Computed values

rVV10 gives Y3BiSe6 (Pm, no. 6) a hole effective mass (harmonic mean over directions) of 1.132 m_0.
r2SCAN predicts that Sn4SrS5 (Immm, no. 71) (remark: doubtful) has a hole effective mass (harmonic mean over directions) of 0.116 m_0.
TASK gives Sc2O2Se (P-3m1, no. 164) a hole effective mass (harmonic mean over directions) of 0.526 m_0.
TASK predicts that HgCdMgSe3 (P-4m2, no. 115) has a hole effective mass (harmonic mean over directions) of 0.447 m_0.
r2SCAN gives Sc2Sr3O5S (P4/mmm, no. 123) (remark: doubtful) a hole effective mass (harmonic mean over directions) of 1.050 m_0.
optB86b-vdW predicts that NaCd2GaO4 (I-42m) has a hole effective mass (harmonic mean over directions) of 0.598 m_0.
PBEsol gives VCsCl6 (R-3, no. 148) (remark: doubtful) a hole effective mass (harmonic mean over directions) of 2.197 m_0.
PBEsol predicts that Sn2SrTe3 (P-3m1, no. 164) has a hole effective mass (harmonic mean over directions) of 0.166 m_0, an isotropic shear modulus μ (Hill approximation) of 24.99 GPa, an E_Hill of 62.68 GPa, an elastic tensor component C11 of 73.10 GPa and an elastic tensor component C12 of 18.93 GPa.
MN15-L predicts that PbBaS2 (Pm, no. 6) has a hole effective mass (harmonic mean over directions) of 0.513 m_0.
PBEsol gives BiYO4 (C2/c, no. 15) a hole effective mass (harmonic mean over directions) of 2.774 m_0, an isotropic shear modulus μ (Hill approximation) of 58.90 GPa, an E_Hill of 154.4 GPa, a Poisson's ratio νH in the Hill approximation of 0.311 and a polycrystalline longitudinal elastic wave velocity vl of 5.290 km/s.
LDA predicts that Cd3MgS3Se (Cm, no. 8) has a hole effective mass (harmonic mean over directions) of 0.302 m_0.
rev-vdW-DF2 predicts that BiCdRbBr3Cl3 (P1, no. 1) (remark: doubtful) has a hole effective mass (harmonic mean over directions) of 3.545 m_0.